Calculated properties

Crystal	Symmetry	System	Functional	Remark	Result
[In(C5H7NO4)(H2O)3]⁺(aq)	-	octahedral, singlet, ligand bound by 1 amine N and 2 carboxyl O; ligand, in any protonation state: L-glutamate	ωB97M-V/SMD//B3LYP-D4 with 12 explicit outer waters	-	total IAO charge on the outer water molecules 0.37 e
hydroxylated monoclinic HfO2(-111) surface (2.3 terminal OH/nm², 2.3 bridging OH/nm²)	-	Hf atom (in C6H15HfN2; bonded to 2 N and C, and to 2 O of the surface) of the adsorbed product of the step O-Hf(NEtMe)3* → O-Hf(NEtMe)(NMeCHMe)* + HNEtMe (earlier: Hf(NEtMe)4 binds at O-H and loses NEtMe as HNEtMe), surface concentration Γ = 0.76 nm⁻²	r²SCAN on r²SCAN+rVV10 geometries	the product may have lower forms	Bader effective charge of hafnium in the ground state 2.27 e; Q_Bader of Hf (final state, incl. core-hole charge) 2.28 e; adsorbate's uptake of Bader electrons in response to core ionisation (overstates the charge transfer) 0.42
RuAl	Pm-3m	Ga on Ru's site at the antiphase boundary on (112), with a shift of 1/2[11-1], after sliding sideways from the ideal structure	r²SCAN	not checked against measurements	E_seg at the site nearest the fault plane, negative for binding -0.525 eV
gaseous SiF3(StBu)	-	-	PBE0-D3(BJ)	-	Si-L bond length (L bound through F) 1.580 Å; Si-L bond length (L bound through S) 2.079 Å; IAO atomic charge at the Si centre 1.79 e; Bader partial charge on the Si centre 3.19 e
Mo(s)	Im-3m	etch reaction Mo(s) + Hacac(g) → Mo(acac)(g) + 0.5 H2(g)	r²SCAN+rVV10	another spin state is close in energy	energy of the overall reaction per atom removed 4.74 eV
4H-SiC	P63mc	vacancy on Si's site, 4H polytype, quasi-cubic (k) Si site, charge +2, no free-carrier scattering, averaged over directions	r²SCAN + T-matrix and Boltzmann transport	this method missed its lab check on dopants that give free carriers; the defect's scattering is probably a little low; the change in the bonds probably reaches beyond the atoms calculated; rough, as its electronic state depends on the k-points; a lower structure may have been missed; this charge state may not be the stable one; sensitive to a small gap between the defect's levels	lattice thermal conductivity at room temperature for a defect concentration of 1 × 10¹⁷ cm⁻³ 427 W/(m·K); lattice thermal conductivity at room temperature for a defect concentration of 1 × 10¹⁸ cm⁻³ 411 W/(m·K); phononic thermal conductivity at room temperature with 1 × 10¹⁹ defects per cubic centimetre 316 W/(m·K); phonon thermal conductivity at room temperature and a defect density of 1 × 10²⁰ cm⁻³ 144 W/(m·K)
anatase TiO2	I41/amd	Sc on Ti's site, in its lowest form at each charge	HSE06	not checked against measurements	relaxation volume at charge -1, Fermi level at the top of the valence band 6.5 Å^3; Ω_rel for q = -1 with EF at the conduction-band minimum 6.7 Å^3; biaxial strain coefficient of the formation energy ((001) plane, tensile strain positive) in charge state -1, Fermi energy at the valence-band maximum -116 meV/%; ∂E_form/∂ε for [100] uniaxial loading with free lateral relaxation, tensile strain positive, charge -1, Fermi energy at the VBM -46 meV/%
the aqueous conversion of [Fe(NH3)6]³⁺ (octahedral, doublet) to [Fe(NH3)6]³⁺ (octahedral, sextet)	-	-	LC-ωPBE-D3(BJ)/SMD//B3LYP-D4 with no outer waters	not checked against measurements	standard Gibbs energy change at 25 °C 20.2 kJ/mol